Task: estimate the DFT (PBEsol) result for Sn7S2Se2Te3 [C2/m].
Answer: V/N 27 A^3/atom

Task: estimate the optB88-vdW result for CuZnBi [Cmcm].
Answer: density of states within about 0.2 eV of the Fermi energy 0.283 states/eV per atom

Task: estimate the hybrid DFT (HSE06) result for BaTeSe2 [P4mm] (remark: doubtful: it includes the strain energy of another functional's geometry).
Answer: E$_{form}$ -1.1 eV per atom

Q: What does DFT (PBEsol) give for Cd2Zn2S3Se [Amm2]?
A: The harmonic average of the effective mass of holes over crystal directions is 0.287 m_0, the modulus of rigidity (Hill average) is 23.29 GPa, the polycrystalline Young's modulus (Hill) is 62.53 GPa, the ν (Hill average) is 0.342, the v$_L$ (polycrystal) is 4.464 km/s and the aggregate shear-wave velocity V$_S$ is 2.186 km/s.